Within HSE06, Pd on Ti's site in tetragonal SrTiO3 (I4/mcm) (charge -1, spin 1/2, about C1 symmetry, nucleus: Sr with 12 O at 2.56 to 2.90 Å, 3.39 Å from the atom with the most spin) (remark: some of the distortion may be the host's own; the isotropic part lacks core polarization) is found to have a strontium-87 hyperfine tensor eigenvalue closest to zero of 0.42 MHz, a ⁸⁷Sr principal hyperfine coupling constant of intermediate magnitude of 0.54 MHz and a strontium-87 hyperfine tensor eigenvalue with the largest absolute value of 0.55 MHz.